{"formula": "Ru", "sg": "P63/mmc", "case": "cleavage through a sheet of Cd on Ru sites in the (0001) plane, 3.95 Cd per nm² or 1 per 4 primitive cells of the plane, neutral cell, cut between atomic planes 2.13 Å apart, with Cd on the relaxed surface after cleaving", "xc": "r²SCAN", "remark": "r2SCAN probably overstates the clean faces' magnetism", "partial charge on cadmium from Bader analysis [e]": 0.25, "shortest Cd-Ru interatomic distance [Å]": 2.803, "height of cadmium relative to the outermost substrate atom [Å]": 0.73}
{"formula": "single Cd atom on S-deficient freestanding monolayer 1T-PtS2, with a closest pair of S atoms removed from the top and bottom surfaces", "case": "where it lands", "xc": "r2SCAN+rVV10", "Bader partial charge of cadmium [e]": 0.67, "atomic moment of cadmium by Hirshfeld analysis [Bohr magnetons]": 0.08, "N↑ − N↓ [Bohr magnetons]": 2, "nearest-neighbor Cd–Pt distance [Å]": 2.66}